Calculated properties

When calcium zinc oxide (Ca3ZnO4) in Cmmm (uniaxial strain ε = -2.4% along [001]) is calculated with r2SCAN+D3(BJ)-ATM, the strain energy per atom is 3.778 meV/atom and the σ_uniaxial (tensile > 0) is -4.109 GPa.
When rock salt lead selenide ((110)-plane biaxial strain: +2.4%) is calculated with PET-OMAD-S (machine-learned potential), the strain energy per atom is 7.804 meV/atom and the half-trace of the in-plane stress tensor (compression negative) is 1.785 GPa.
When magnesium metasilicate in Ibam (+3.38% shear, axes [001] and [010]) is calculated with DFT (r2SCAN), the strain energy per atom is 2.463 meV/atom and the shear stress τ is 1.685 GPa.
When Al4 As1 P2 Sb1 in Amm2 ((001)-plane biaxial strain: +1.5%, cell clamped out of plane) is calculated with N12, the strain energy per atom is 5.352 meV/atom and the half-trace of the in-plane stress tensor (compression negative) is 2.445 GPa.
When Pb5 S5 Se1 Sn1 in P3m1 ((0001)-plane biaxial strain: +3.6%) is calculated with DFT (PBEsol), the strain energy per atom is 15.72 meV/atom and the half-trace of the in-plane stress tensor (compression negative) is 2.581 GPa.
We ran DFT (r2SCAN) on scandium indium gallium nitride (ScInGa2N4) in P2/m (uniaxially strained by +3% along [001], zero transverse strain) and found that its strain energy per atom is 11.64 meV/atom and its σ_uniaxial (tensile > 0) is 11.35 GPa.
When YAgSe2 in C2/m (+1% biaxial strain in the (010) plane, other dimensions held) is calculated with DFT (LDA), the strain energy per atom is 1.742 meV/atom and the half-trace of the in-plane stress tensor (compression negative) is 1.079 GPa.
When beta-cristobalite SiO2 in I-42d (+3% biaxial strain in the (100) plane) is calculated with DFT (r2SCAN), the strain energy per atom is 7.702 meV/atom and the half-trace of the in-plane stress tensor (compression negative) is 3.018 GPa.
We ran PET-OMAD-S (machine-learned potential) on α-silver gallium oxide in R-3m (uniaxially strained by +2% along [11-20], zero transverse strain) and found that its strain energy per atom is 3.256 meV/atom and its σ_uniaxial (tensile > 0) is 4.284 GPa.
We ran r2SCAN+rVV10+SOC on Ba2 Lu1 O6 P1 in Fm-3m ((001)-plane biaxial strain: +0.8%) and found that its strain energy per atom is 1.609 meV/atom and its half-trace of the in-plane stress tensor (compression negative) is 2.542 GPa.
We ran DFT (PBEsol) on MgCd2Zn2S5 in Imm2 (+1% biaxial strain in the (001) plane) and found that its strain energy per atom is 0.852 meV/atom and its half-trace of the in-plane stress tensor (compression negative) is 0.616 GPa.
When B2 MnPd ((001)-plane biaxial strain: +2.4%, cell clamped out of plane) is calculated with MACE-MPA-0 (machine-learned potential) (remark: not the ground state), the strain energy per atom is 15.11 meV/atom and the half-trace of the in-plane stress tensor (compression negative) is 6.191 GPa.
We ran r2SCAN+D3(BJ)-ATM on magnesium cadmium zinc telluride (Mg2CdZnTe4) in Pmm2 (+3.38% shear, axes [010] and [100]) and found that its strain energy per atom is 1.068 meV/atom and its shear stress τ is 0.314 GPa.
When cesium potassium beryllium bromide (CsKBe2Br6) in Cm ((100)-plane biaxial strain: -1.5%) is calculated with mBEEF, the strain energy per atom is 2.084 meV/atom and the half-trace of the in-plane stress tensor (compression negative) is -0.592 GPa.
We ran DFT (r2SCAN) on lithium copper scandium selenide (LiCuSc2Se4) in I-42m (+3.6% shear, axes [100] and [001]) and found that its strain energy per atom is 1.529 meV/atom and its shear stress τ is 0.540 GPa.
We ran TM on Pd2In3 in P-3m1 (-2.4% biaxial strain in the (0001) plane, other dimensions held) (remark: doubtful: the k-mesh, or the interpolation on it, may be too coarse) and found that its strain energy per atom is 20.18 meV/atom and its half-trace of the in-plane stress tensor (compression negative) is -7.239 GPa.